{"formula": "LuClAt2", "sg": "R3m, No. 160", "xc": "rev-vdW-DF2", "calculated E_g (direct) [eV]": 1.714}
{"formula": "C2H4FNS", "sg": "P-1, No. 2", "case": "P = 2 GPa", "xc": "rev-vdW-DF2", "calculated E_g (direct) [eV]": 2.735}
{"formula": "RbLi2AsCl6", "sg": "R-3, No. 148", "xc": "DD-RSH-CAM", "calculated E_g (direct) [eV]": 5.910}
{"formula": "Ra2SH2", "sg": "I4/mmm, No. 139", "xc": "SCAN0", "calculated E_g (direct) [eV]": 4.228, "median of the optical transition energies [eV]": 8.193}